{"formula": "surface obtained by adding 3.1 Cl atoms per nm² to bare Al(100)", "case": "recoil ejection of AlCl from the surface, kick along the outward normal to the group fragment of 1 Al and 1 Cl as a whole, which has 1 Al-Al and 2 Al-Cl bonds to the surface and whose Al lies 1.87 Å below the highest atom, 1.27 nm² cell at 0 K", "xc": "DFT-r2SCAN", "length of its Al-Al bond to the surface (before the kick) [Å]": 2.53, "mean length of its Al-Cl bonds to the surface (before the kick) [Å]": 2.27, "Al-Cl bond length within the group (before the kick) [Å]": 2.10, "total Bader charge of the group (before the kick) [e]": 1.00, "Bader charge of the kicked Al (before the kick) [e]": 1.80, "mean Bader charge of the Al bonded to it (before the kick) [e]": -0.22}